Computed values

Compound, Symmetry, System, Functional, Remark, ¹⁷O Fermi contact term [MHz], Anisotropic part b of the ¹⁷O hyperfine interaction (A∥ = a_iso + 2b) [MHz]
alpha-quartz SiO₂, "P3₂21, #154", "P(Si)–N(O), charge +1, spin 1/2, about C1 symmetry, nucleus: O with 1 P at 1.53 Å and 1 Si at 1.68 Å, 2.53 Å from the atom with the most spin", r2SCAN on HSE06 geometries, in a test radical the isotropic part was over 25% off the all-electron value, -4.68, -8.08
monoclinic HfO2, P21/c, "Fe on Hf's site, charge -1, spin 5/2, about C1 symmetry, nucleus: O with 3 Hf at 2.11 to 2.23 Å and 1 Fe at 2.20 Å, 2.2 Å from the atom with the most spin", r2SCAN on HSE06 geometries, in a test radical the isotropic part was over 25% off the all-electron value, -8.90, -2.75